[PBE0-D3(BJ)/SMD//B3LYP-D4] H₂PO₄⁻-promoted Si–O bond hydrolysis of the SiO₂ cluster model Si(OH)F₂-OSiH₃ in water, explicit solvation by 3 further H2O, 1 mol dm⁻³ etchant, by an associative mechanism (remark: this method missed its lab check): overall free-energy barrier ΔG‡ (25 °C, largest climb from the reactants or any earlier minimum) = 35.0 kJ mol⁻¹, per-bond log10 TST rate (rate in s⁻¹) for 1 M etchant at T = 25 °C = 6.7
[r²SCAN-D4/SMD//B3LYP-D4] aqueous cleavage of the Ga-O bond of Ga(OH)2(H2O)-OZn(OH)(H2O)2 (a cluster model of an oxide of In, Ga, Zn or Sn, such as IGZO or ITO) by F⁻, 3 added explicit waters, c(etchant) = 1 mol/L, via initial addition of the new group to the metal (remark: this method missed its lab check; the metal has fewer neighbors than in many solids, so may react far more easily than its film; the metal may hold too few waters; ωB97M-V's barriers on metals are below measured ones; forms with a further bridge, which can be much lower, were left out): overall free-energy barrier ΔG‡ (25 °C, largest climb from the reactants or any earlier minimum) = 25.9 kJ mol⁻¹, per-bond log10 TST rate (rate in s⁻¹) for 1 M etchant at T = 25 °C = 8.3
[ωB97M-V/SMD//B3LYP-D4] the aqueous cleavage of the Si-Si bond of Si(SiH3)(OH)2-SiH3 (a cluster model of silicon) by OH⁻, 3 further explicit waters, etchant at 1 mol/L, associative path (remark: this method missed its lab check): overall free-energy barrier ΔG‡ (25 °C, largest climb from the reactants or any earlier minimum) = 44.3 kJ mol⁻¹, per-bond log10 TST rate (rate in s⁻¹) for 1 M etchant at T = 25 °C = 5.0, log k_2 (Eyring, per bond, k_2 in M⁻¹ s⁻¹, 25 °C, infinite dilution) = 6.9
[ωB97M-V/C-PCM//B3LYP-D4] aqueous cleavage of the Si-O bond of Si(CH2SiH3)(OH)2-OSiH3 (a cluster model of a low-k film or a silane's monolayer) by water, pure water, 3 explicit water molecules added, via the associative pathway (remark: this method missed its lab check): overall free-energy barrier ΔG‡ (25 °C, largest climb from the reactants or any earlier minimum) = 108.2 kJ mol⁻¹, base-10 logarithm of the per-bond Eyring rate (s⁻¹) in neat water at 25 °C = -6.2
[ωB97M-V/SMD//B3LYP-D4] the aqueous cleavage of the Si-C bond of Si(OH)2-CH2 in the ring Si(OH)2CH2(SiH2CH2)2 (a cluster model of SiC or SiCO) by F⁻, 3 further explicit waters, etchant at 1 mol/L, associative path (remark: this method missed its lab check): overall free-energy barrier ΔG‡ (25 °C, largest climb from the reactants or any earlier minimum) = 145.1 kJ mol⁻¹, per-bond log10 TST rate (rate in s⁻¹) for 1 M etchant at T = 25 °C = -12.6, log k_2 (Eyring, per bond, k_2 in M⁻¹ s⁻¹, 25 °C, infinite dilution) = -12.6
[ωB97M-V/C-PCM//B3LYP-D4] wet-etch step in which HF and H₃O⁺ in water jointly break the Si-N bond of the SiCN cluster model Si(OH)₃-NHCH₃, 3 additional explicit water molecules, 1 M preassociated etchant, associative pathway (remark: this method missed its lab check; ωB97M-V's Si-N barriers are far below those from measured etch rates): overall free-energy barrier ΔG‡ (25 °C, largest climb from the reactants or any earlier minimum) = 30.4 kJ mol⁻¹, log10 of the pseudo-first-order Eyring rate constant per bond in s⁻¹ at 25 °C and 1 mol/L preassociated etchant = 7.5
[ωB97M-V/SMD//B3LYP-D4] H₃PO₄-mediated splitting of the Y–O bond in the Y(OH)₂(H₂O)-OSi(OH)₃ cluster model of yttrium silicate in aqueous media, 3 additional explicit water molecules, 1 M etchant, alternative to the lowest pathway found, incoming group binds to the metal first (remark: this method missed its lab check; the metal has fewer neighbors than in many solids, so may react far more easily than its film; the metal may hold too few waters; ωB97M-V's barriers on metals are below measured ones; forms with a further bridge, which can be much lower, were left out): overall free-energy barrier ΔG‡ (25 °C, largest climb from the reactants or any earlier minimum) = 60.0 kJ mol⁻¹
[ωB97M-V/C-PCM//B3LYP-D4] aqueous oxidation of the Si-H bond of Si(NH2)3-H (a cluster model of hydrogen-rich nitride or polysilazane) by peracetic acid, extra explicit H2O: 3, etchant: 1 mol/L, reaction type: multistep oxidation (remark: this method missed its lab check; probably overstates the barrier, as another protonated group would leave first): overall free-energy barrier ΔG‡ (25 °C, largest climb from the reactants or any earlier minimum) = 56.4 kJ mol⁻¹, per-bond log10 TST rate (rate in s⁻¹) for 1 M etchant at T = 25 °C = 2.9